Simulation summary

When Be4Si3CN8 [C2] is calculated with B3LYP, the computed band gap is 5.5 eV.
We ran GAM on cesium tantalum fluoride (CsTaF3) [Pm-3m] (cell parameters taken from CsVF3) (remark: doubtful: a missing or small moment may come from starting with too little spin, or none) and found that its electronic density of states near the Fermi level (within about 0.4 eV) is 0.979 states/eV per atom.